DFT results

Within PBEsol ΔSCF on r²SCAN+rVV10 geometries, an N atom (bonded to 2 C and Zr; one of 2 alike) of intact adsorbed Zr(NMe2)4 on Ir(111) with a quarter monolayer of O adsorbed at fcc hollows in a (2×2) pattern (coverage 0.98 per nm²) (remark: not checked against measurements) is found to have a ΔBE(N 1s) vs. N bonded to 2 C and Zr in Zr(NMe2)4(g), after adding the work function Φ of the adsorbate-free surface of 0.27 eV.
Within HSE06-D3(BJ)//r²SCAN+rVV10, the ligand transfer F* + BCl3 → Cl* + BFCl2, which hands Cl to a top Al atom (originally bonded to 3 O and 3 F) on fluorinated α-Al2O3(0001), with 15.3 F per nm² (1.37 nm² cell) (remark: not checked against measurements) is found to have a binding energy of the reactant on the surface before reaction (negative if bound) of -0.38 eV and a net reaction energy including product desorption, relative to the separated reactants, for the lowest-energy surface form found of 0.41 eV.